Calculated properties

According to GGA-PBE, the (010) surface of NaBiS2 (space group Fdd2) (5.8 Å film) has an ionization energy of 4.90 eV.